compound  system  functional  remark  result
wurtzite AlN  Si dopant on an Al site, charge +1, C3v symmetry, atom: the defect's Si, with 4 N as neighbours  DFT-r2SCAN  -  Einstein frequency along the stiffest axis (all other atoms fixed) 554 1/cm; middle principal Einstein frequency of the atom with the rest of the lattice held fixed 554 1/cm; single-atom vibrational frequency in the softest direction with all other atoms frozen 538 1/cm
gas-phase reaction SiBr(CH3)3 → SiBr(CH3)2 + CH3  -  a collision-limit estimate on r2SCAN-D4//PBE0-D3(BJ) with Lindemann falloff  not checked against measurements  log10 of an upper bound on the rate constant in s⁻¹ at 300 °C, in 100 Pa of N2 -13.3
strained H:Si(001)-2×1 (ε∥ = −1.5%)  neutral Sb atom on Si's site, 2.29 nm² cell  HSE06-D3(BJ)//r2SCAN+rVV10  a state is metallic, and so sensitive to the k-mesh; its electronic state is in doubt; its k-points omit Γ, so the gap may be too wide  calculated gap of the thin slab with its surface states (with Sb in the top atomic layer) 0.05 eV; calculated gap of the thin slab with its surface states (with Sb in the third atomic layer (between the dimer rows)) 0.06 eV; calculated gap of the thin slab with its surface states (with Sb in the third atomic layer (under a dimer row)) 0.06 eV; calculated gap of the thin slab with its surface states (with Sb in the fourth atomic layer (between the dimer rows)) 0.05 eV; calculated gap of the thin slab with its surface states (with Sb in the fourth atomic layer (under a dimer row)) 0.05 eV; calculated gap of the thin slab with its surface states (with Sb in the sixth atomic layer) 0.05 eV
adsorbed HI on NiAl(110) (mixed Al/Ni termination, O precoverage 10.7 nm⁻²)  0.94 nm² cell  r2SCAN+rVV10//rev-vdW-DF2  the same calculation in rev-vdW-DF2 missed its lab check on clean surfaces; the surface itself rearranges; an adsorbed state may be short-lived; it binds differently on the clean surface  weakening of adsorption relative to the clean surface (positive if weaker) -0.20 eV
wurtzite BeO  C interstitial, in the lowest form on its migration path  DFT-HSE06  a rival form or path lies close; not checked against measurements  relaxation volume ΔV_rel of the -2 charge state, Fermi energy at the valence band edge 19.9 Å3; relaxation volume at charge -2, Fermi level at the bottom of the conduction band 3.9 Å3
surface decomposition of SiF2I2* to SiFI2* + F* on the Si termination of TiSi2(111) in the C54 phase  -  r2SCAN+rVV10//rev-vdW-DF2  not checked against measurements  ΔE of reaction with adsorbates at infinite separation -0.44 eV
Al2SiO5 on (0001) GaN  Si atom (bonded to 3 O at 1.58 to 1.62 Å and 1 N at 1.76 Å; 0.7 Å into the amorphous Al2SiO5 from the interface at the N face (000-1) of GaN) in a stack  r2SCAN ΔSCF on HSE06 geometries  atoms' shifts narrowly missed their lab check; one small model of the interface; the frozen core made Si's shifts 12% too large in test molecules  Si 2p BE shift (reference: mean peak position inside the amorphous Al2SiO5 film) -0.48 eV
CHCHCHCHC adsorbed on Al/Ir-terminated IrAl(110)  -  rev-vdW-DF2  this method missed its lab check  energy of formation from CH4(g) and H2(g) 5.96 eV
gas-phase conversion of Ga(C2H5)3 to Ga(C2H5)2(HCOO) via protonolysis by HCOOH with release of C2H6  -  PBE0-D3(BJ)//ωB97X-D3(BJ)  -  enthalpy change from reactants to products at 298 K -159.5 kJ mol⁻¹
amorphous Ga2O3 (a-Ga2O3)  Ga atom (neighbours O at 1.86, 1.88 and 1.88 Å; nearest metal Ga at 3.08 Å; 1.76 Å from the defect) with the most spin in its sphere at an O vacancy (charge +1; the missing O was bonded to 4 Ga; nearest metals Ga at 1.8 Å, Ga at 2.2 Å, Ga at 2.2 Å, Ga at 2.3 Å and Ga at 3.4 Å)  DFT-r2SCAN  a learned potential made the glass; this form is never the stable one in HSE06  s-orbital spin population in the atom's PAW sphere 0.152 electrons; p-electron spin moment of the atom within its PAW sphere 0.129 electrons; d spin density integrated over the atom's PAW sphere 0.003 electrons
monoclinic (P21/c) Hf0.5Zr0.5O2 with Al on 6.25% of the cation sites, Gd on 6.25% of the cation sites and compensating vacancies on 3.12% of the O sites  stress-free, one quasi-random Hf14Zr14Al2Gd2O62 cell  r2SCAN+rVV10  a more distorted form of the stress-free monoclinic phase is lower  monoclinic cell angle 99.9 deg; cell volume normalized per cation site 34.85 Å3
NH2 adsorbed on TiN(111), with a full layer of O in the places of the next N  coverage 1.08 per nm², intact  r2SCAN+rVV10  not checked against measurements; an idealized termination; a bond of the surface opens  adsorption energy, negative when adsorption is favourable -2.83 eV